Computed values

MgScHfFe (space group P4mm) by DFT-r2SCAN => lattice constant a 3.066 Å, lattice constant c 8.209 Å, density 6.534 g/cm³, mean distance to the nearest neighbour 2.758 Å, shortest distance between two atoms 2.631 Å
BiSbOS2 (space group Cmme), N_S defect (4-fold site), 1 out of 12 by r²SCAN+D3(BJ) => lattice constant a 5.463 Å, lattice constant b 5.443 Å, lattice constant c 13.67 Å, mean distance from the doped site to its 4 nearest neighbours 2.425 Å, change in volume per atom -1.672 %
BaTiNiP2 (space group I-4m2), Al_Ni defect, 1 out of 5 by DFT-r2SCAN => lattice constant a 3.942 Å, lattice constant c 13.18 Å, mean distance from the doped site to its 4 nearest neighbours 2.478 Å, change in volume per atom 1.371 %
Pb3SnSe4 (space group Pmn21) by DFT-r2SCAN => lattice constant a 12.29 Å, lattice constant b 6.166 Å, lattice constant c 6.209 Å
RuCo2NiAl4 (space group C2), Ir_Ru defect, 1 out of 4 by DFT-r2SCAN => lattice constant a 5.758 Å, lattice constant b 11.35 Å, lattice constant c 2.940 Å
Sc2Se2Te (space group Immm), Sb substituting for Te, 1 in 9 by DFT-HSE06 => lattice constant a 3.975 Å, lattice constant b 5.365 Å, lattice constant c 12.65 Å, mean distance from the doped site to its 4 nearest neighbours 2.940 Å, change in volume per atom -0.108 %
NiAl2B2 (space group P4/mbm) by DFT-r2SCAN => lattice constant a 5.420 Å, lattice constant c 3.281 Å, density 4.628 g/cm³, mean distance to the nearest neighbour 2.041 Å, mean distance from Ni to its 4 nearest neighbours 2.182 Å
Ag7Cu (space group Fm-3m) by DFT-r2SCAN => lattice constant a 8.101 Å
BaIrGeO6 (space group P312) by DFT-r2SCAN (remark: not the ground state) => lattice constant a 5.110 Å, lattice constant c 5.805 Å, density 6.300 g/cm³, mean distance to the nearest neighbour 1.993 Å, shortest distance between two atoms 1.904 Å
Bi2Sb2S3 (space group R-3m), Sn substituting for Sb, 1 in 8 by r²SCAN+D3(BJ) => lattice constant a 4.118 Å, lattice constant c 39.38 Å, mean distance from the doped site to its 3 nearest neighbours 2.835 Å, change in volume per atom -0.269 %
In4Se3S, sheet by DFT-HSE06 => lattice constant a 4.000 Å, lattice constant b 6.924 Å, height between the outermost atoms 5.350 Å
Sc2TiB6 (space group P-31m) by DFT-r2SCAN => lattice constant a 5.375 Å, lattice constant c 3.420 Å